Calculated properties

r2SCAN meta-GGA run on RuMnHf₂ (space group P4/mmm) finished: magnetisation = 0.31 T, spin polarisation at Fermi level = -34 %
r2SCAN meta-GGA run on GaCrMoC (space group P6̄m2) finished: magnetisation = 0.49 T, spin polarisation at Fermi level = 11 %
r2SCAN meta-GGA run on K3Na2TlF9 (space group P-3m1) finished: magnetisation = 0.048 T, spin polarisation at Fermi level = -95 %
r2SCAN meta-GGA run on Pu₃PaK₄O₁₂ (space group I4/mmm) finished: magnetisation = 0.11 T